Relaxed structures from a DFT study of SiFN(CH3)2 adsorbed on Si/Ti-terminated C54-TiSi2(131) (axes a < b < c)

They can include metastable forms and reference structures, such as a clean host or a free molecule. Learned potentials proposed many of the starting structures, and made any amorphous part.

A slab (C2FH6NSi49Ti24), relaxed in rev-vdW-DF2 with the first 36 atoms held:
83
Lattice="11.2998 0 0 -0.3276 9.7828 0 0 0 25" pbc="T T F"
Ti 2.534 0.134 6.02
Si -0.004 1.211 6
Si 8.731 2.317 6.04
Ti 6.192 3.394 6.02
Si 3.653 4.472 6
Si 1.088 5.578 6.04
Ti 9.849 6.655 6.02
Si 7.311 7.733 6
Si 4.746 8.839 6.04
Si 6.667 0.95 6.575
Si 4.103 2.057 6.615
Ti 1.564 3.134 6.596
Si 10.325 4.211 6.575
Si 7.76 5.317 6.615
Ti 5.221 6.395 6.596
Si 2.682 7.472 6.575
Si 0.117 8.578 6.615
Ti 8.879 9.656 6.596
Si 4.083 0.167 8.302
Si 1.518 1.274 8.342
Ti 10.279 2.351 8.322
Si 7.74 3.428 8.302
Si 5.175 4.535 8.342
Ti 2.636 5.612 8.322
Si 0.098 6.689 8.302
Si 8.832 7.796 8.342
Ti 6.294 8.873 8.322
Si 8.189 1.013 8.918
Ti 5.651 2.09 8.898
Si 3.112 3.168 8.878
Si 0.547 4.274 8.918
Ti 9.308 5.351 8.898
Si 6.769 6.428 8.878
Si 4.204 7.535 8.918
Ti 1.666 8.612 8.898
Si 10.427 9.69 8.878
Si 0.53 2.369 10.601
Si 9.3 3.471 10.594
Si 4.149 5.654 10.594
Si 7.827 8.915 10.625
Si 5.591 0.273 10.704
Ti 3.046 1.333 10.688
Ti 6.701 4.593 10.694
Si 1.604 6.787 10.689
Ti 10.355 7.851 10.675
Ti 9.732 1.034 11.225
Si 7.224 2.158 11.201
Ti 2.076 4.303 11.212
Si 10.884 5.405 11.178
Ti 5.742 7.565 11.232
Si 3.236 8.673 11.174
Si 4.601 3.272 11.297
Si 8.278 6.512 11.286
Si 0.621 9.776 11.281
Ti 10.818 3.499 12.837
Si 8.425 4.449 12.783
Ti 7.125 0.322 12.906
Si 5.478 5.708 12.907
Ti 3.114 6.813 12.89
Si 0.666 7.791 12.921
Si 4.681 1.339 12.967
Si 1.981 2.458 12.969
Si 9.309 8.982 13.012
Ti 2.543 0.003 13.447
Si -0.028 1.032 13.51
Ti 6.237 3.355 13.538
Si 3.532 4.326 13.539
Si 1.074 5.356 13.509
Si 7.223 7.69 13.452
Si 4.694 8.686 13.494
Si 8.799 2.074 13.566
Ti 9.845 6.472 13.564
Si 7.467 5.636 14.583
F 6.724 4.389 15.55
N 8.923 6.032 15.614
H 9.551 4 15.749
H 8.347 8.052 15.977
C 9.538 4.911 16.363
C 8.884 7.235 16.478
H 10.579 5.165 16.623
H 9.912 7.571 16.697
H 8.971 4.71 17.289
H 8.378 7.01 17.433

A slab (C2FH6NSi49Ti24), relaxed in rev-vdW-DF2 with the first 36 atoms held:
83
Lattice="11.2998 0 0 -0.3276 9.7828 0 0 0 25" pbc="T T F"
Ti 2.534 0.134 6.02
Si -0.004 1.211 6
Si 8.731 2.317 6.04
Ti 6.192 3.394 6.02
Si 3.653 4.472 6
Si 1.088 5.578 6.04
Ti 9.849 6.655 6.02
Si 7.311 7.733 6
Si 4.746 8.839 6.04
Si 6.667 0.95 6.575
Si 4.103 2.057 6.615
Ti 1.564 3.134 6.596
Si 10.325 4.211 6.575
Si 7.76 5.317 6.615
Ti 5.221 6.395 6.596
Si 2.682 7.472 6.575
Si 0.117 8.578 6.615
Ti 8.879 9.656 6.596
Si 4.083 0.167 8.302
Si 1.518 1.274 8.342
Ti 10.279 2.351 8.322
Si 7.74 3.428 8.302
Si 5.175 4.535 8.342
Ti 2.636 5.612 8.322
Si 0.098 6.689 8.302
Si 8.832 7.796 8.342
Ti 6.294 8.873 8.322
Si 8.189 1.013 8.918
Ti 5.651 2.09 8.898
Si 3.112 3.168 8.878
Si 0.547 4.274 8.918
Ti 9.308 5.351 8.898
Si 6.769 6.428 8.878
Si 4.204 7.535 8.918
Ti 1.666 8.612 8.898
Si 10.427 9.69 8.878
Si 0.509 2.39 10.626
Si 4.186 5.626 10.6
Si 1.66 6.727 10.589
Si 7.805 8.917 10.59
Si 5.589 0.264 10.687
Ti 3.04 1.326 10.676
Si 9.247 3.535 10.707
Ti 6.703 4.594 10.691
Ti 10.362 7.854 10.688
Ti 9.726 1.045 11.236
Si 7.221 2.152 11.171
Ti 2.088 4.287 11.227
Si 10.881 5.42 11.206
Ti 5.733 7.561 11.207
Si 3.243 8.665 11.178
Si 4.606 3.251 11.281
Si 8.263 6.535 11.294
Si 0.629 9.778 11.295
Ti 3.175 6.756 12.836
Si 0.786 7.702 12.77
Ti 7.101 0.288 12.882
Si 4.654 1.259 12.919
Ti 10.782 3.579 12.908
Si 9.14 8.967 12.903
Si 1.99 2.442 13.013
Si 8.34 4.607 12.985
Si 5.63 5.714 12.967
Ti 6.197 3.261 13.446
Si 11.182 1.179 13.502
Si 8.67 2.168 13.494
Si 3.624 4.285 13.508
Si 7.182 7.582 13.511
Si 4.734 8.611 13.514
Ti 2.216 9.727 13.546
Si 1.16 5.331 13.558
Ti 9.899 6.64 13.584
Si -0.196 8.877 14.554
F 1.303 9.257 15.466
N 10.354 7.676 15.679
H 8.546 8.791 15.838
H 0.879 6.635 16.042
C 9.17 8.124 16.447
C -0.043 6.91 16.57
H 8.563 7.254 16.743
H 10.753 5.986 16.894
H 9.486 8.663 17.358
H 0.221 7.506 17.46

A slab (C2FH6NSi49Ti24), relaxed in rev-vdW-DF2 with the first 36 atoms held:
83
Lattice="11.2998 0 0 -0.3276 9.7828 0 0 0 25" pbc="T T F"
Ti 2.534 0.134 6.02
Si -0.004 1.211 6
Si 8.731 2.317 6.04
Ti 6.192 3.394 6.02
Si 3.653 4.472 6
Si 1.088 5.578 6.04
Ti 9.849 6.655 6.02
Si 7.311 7.733 6
Si 4.746 8.839 6.04
Si 6.667 0.95 6.575
Si 4.103 2.057 6.615
Ti 1.564 3.134 6.596
Si 10.325 4.211 6.575
Si 7.76 5.317 6.615
Ti 5.221 6.395 6.596
Si 2.682 7.472 6.575
Si 0.117 8.578 6.615
Ti 8.879 9.656 6.596
Si 4.083 0.167 8.302
Si 1.518 1.274 8.342
Ti 10.279 2.351 8.322
Si 7.74 3.428 8.302
Si 5.175 4.535 8.342
Ti 2.636 5.612 8.322
Si 0.098 6.689 8.302
Si 8.832 7.796 8.342
Ti 6.294 8.873 8.322
Si 8.189 1.013 8.918
Ti 5.651 2.09 8.898
Si 3.112 3.168 8.878
Si 0.547 4.274 8.918
Ti 9.308 5.351 8.898
Si 6.769 6.428 8.878
Si 4.204 7.535 8.918
Ti 1.666 8.612 8.898
Si 10.427 9.69 8.878
Si 0.525 2.376 10.623
Si 4.168 5.646 10.619
Si 7.835 8.917 10.628
Si 5.606 0.252 10.681
Ti 3.06 1.314 10.656
Si 9.255 3.518 10.675
Ti 6.695 4.591 10.66
Si 1.617 6.77 10.674
Ti 10.362 7.845 10.673
Si 7.229 2.15 11.186
Ti 2.087 4.298 11.221
Si 10.855 5.412 11.203
Ti 5.742 7.56 11.203
Si 3.24 8.659 11.178
Ti 9.728 1.042 11.263
Si 4.605 3.258 11.269
Si 8.264 6.525 11.266
Si 0.633 9.771 11.282
Ti 7.137 0.281 12.899
Si 4.676 1.274 12.889
Si 2.009 2.443 12.945
Ti 10.795 3.516 12.893
Si 8.299 4.577 12.866
Ti 3.163 6.797 12.888
Si 0.677 7.788 12.914
Si 5.655 5.733 12.97
Si 9.285 8.964 12.975
Ti 6.192 3.27 13.432
Ti 2.231 9.759 13.442
Si 0.063 0.986 13.471
Si 8.654 2.196 13.505
Si 3.665 4.288 13.458
Si 1.178 5.362 13.48
Si 7.249 7.582 13.48
Si 4.762 8.632 13.528
Ti 9.839 6.519 13.564
Si 10.973 4.361 15.17
N 10.099 5.906 15.669
H 8.265 4.837 15.841
H 0.548 7.083 15.977
C 8.835 5.601 16.39
H 8.213 6.507 16.46
C 10.883 6.889 16.463
H 10.325 7.837 16.54
F 0.359 3.926 16.587
H 9.053 5.232 17.407
H 11.069 6.5 17.479
